crystal; case; functional; remark; initial-state Ga 1s core-level shift (CLS) from the mean Ga binding energy in the defect-free film [eV]; initial-state Ga 1s core-level binding energy shift relative to the same atom in the defect-free structure [eV]
amorphous InGaZnO4 (cooled at 270 K/ps); "Ga atom (bonded to 4 O; 2.73 Å from the defect) at interstitial H (charge -1; as H on metal; nearest metals Zn at 1.7 Å, In at 2.0 Å, Zn at 2.1 Å, Ga at 2.7 Å and Ga at 3.4 Å)"; r2SCAN meta-GGA; "not checked against measurements; a learned potential made the glass; usually not the lowest form at this charge; without the cell's charged background, about 0.2 eV higher per unit of positive charge; with the core hole its sign may differ"; 0.18; -0.01